- Cd₅S₂Se₃ [No. 12]: r2SCAN meta-GGA lattice constant a 13.14 Å, lattice constant b 3.962 Å, lattice constant c 9.713 Å, density 6.519 g/cm³, mean distance to the nearest neighbour 2.747 Å, β of the conventional cell 119.6 °
- Mg₂Gd₅As₆ (magnesium gadolinium arsenide) [No. 55]: PBE+U net moment 2.76 μB/atom
- PbHfO₂S [No. 123], 10 GPa: GGA-PBE mean electron mass 0.17 m_e
- FePtNi2 [Pmma]: PET-OMat-S (machine-learned potential) bulk modulus 173 GPa
- 24R-carborundum, (0001)-plane biaxial strain: +1%: DFT-LDA hole mass (harmonic mean over directions) 0.636 m_e; vs experiment: SiC (6H, P63mc): hole mass 1 m_e (p-type, Hall measurements)
- Gd2O3 [P-3m1], on the lattice of La2O3: MACE-MPA-0+D3(BJ) (machine-learned potential) lowest optical phonon at the zone centre (negative if imaginary) 34.25 cm⁻¹
- Ba₂SrTi₃O₉ (barium strontium titanium oxide) [No. 65]: r2SCAN meta-GGA lattice constant a 5.618 Å, lattice constant b 16.84 Å, lattice constant c 3.969 Å, density 5.749 g/cm³, mean distance to the nearest neighbour 2.142 Å, shortest distance from Ba to its first shell of neighbours 2.806 Å
- GeSi₅N₈ [No. 6], (001)-plane biaxial strain: +1.5%: GGA-PBEsol volume 11.0 Å³/atom